[binary-encounter-Bethe (BEB) theory on G0W0 levels//ωB97X-D3(BJ)] gaseous GaMe2(O2CH), name: (formato)dimethylgallium (remark: not checked against measurements): total cross section for ionization by electron impact at 12 eV = 0.271 Å², total cross section for ionization by electron impact at 15 eV = 1.43 Å², total cross section for ionization by electron impact at 20 eV = 4.46 Å², total cross section for ionization by electron impact at 30 eV = 9.03 Å², total cross section for ionization by electron impact at 50 eV = 13.1 Å², total cross section for ionization by electron impact at 70 eV = 14.3 Å²
[r2SCAN with semicore states] amorphous In-Ga-Zn oxide (In:Ga:Zn = 1:2:1), O atom (bonded to 1 In and 2 Ga at 1.82 to 2.21 Å), defect-free, quenched sample 6 (remark: such values missed their lab check; a learned potential made the glass): ¹⁷O NMR quadrupolar coupling parameter C_Q = 5.21 MHz